BEEF-vdW + harmonic transition-state theory on rescaled rev-vdW-DF2 geometries and vibrations predicts that outward diffusion of O at the stepped Ru(10-15) surface (the most weakly bound atom of an adsorbed layer of 14.8 O atoms/nm² (15 per cell), with the others left on the surface, from its most stable site 2.15 to 4.3 Å deep to that up to 2.15 Å deep) (remark: not checked against measurements) has a log10 of the rate constant in s⁻¹ (200 °C) of -1.0, a log10 of the rate constant in s⁻¹ (300 °C) of 1.5 and a log10 of the rate constant in s⁻¹ (400 °C) of 3.2.